Computed values

When a 5-layer stack of WSe2 in AbA CaC AcA BaB AbA stacking (stacking listed bottom to top, anions in uppercase) is calculated with LDA (remark: not checked against measurements; the LDA lacks long-range dispersion), the binding energy per pair of adjacent layers is 12.93 meV/Å^2.

When a 5-layer stack of WS2 in AbA BaB AcA CaC AcA stacking (stacking listed bottom to top, anions in uppercase) is calculated with r²SCAN+rVV10 (remark: not checked against measurements), the binding energy per pair of adjacent layers is 22.63 meV/Å^2, the dipole potential step (upper vacuum relative to lower vacuum) is -55.6 mV and the 2D sheet polarization normal to the plane (positive toward the top) is -0.492 pC/m.